Computed values

When antifluorite dirubidium sulfide [Fm-3m, cubic] (at 3 gigapascals) is calculated with HSE06@PBE, the calculated band gap is 3.30 eV.
We ran DFT-LDA on ε-iron monosilicide (remark: doubtful: the gap is so narrow that the bands may be crossed or inverted) and found that its calculated band gap is 0.13 eV. Measurements on FeSi (P213) find a band gap of 0.06 eV (ε, B20).
We ran GGA-PBEsol on LuIr2Si2 [I4/mmm, tetragonal] (lattice fixed to that of LaIr2Si2) and found that its calculated band gap is 0.00 eV.
We ran RPBE on NbW2Ge6 [C222, orthorhombic] and found that its calculated band gap is 0.00 eV.
We ran GGA-PBE on ordered Ti0.6Zr0.4N [R-3m, rhombohedral] and found that its calculated band gap is 0.00 eV.
When Au3Cu3Sn2 [Pmm2, orthorhombic] is calculated with GGA-PBEsol, the calculated band gap is 0.00 eV.
When ordered Si0.25Ge0.75C [P-43m, cubic] (-1% uniaxial strain parallel to [001]) is calculated with PBE0@PBE, the calculated band gap is 3.00 eV.
We ran GFN1-xTB (tight binding) on Ag5FI4 [I4/mmm, tetragonal] and found that its calculated band gap is 0.94 eV.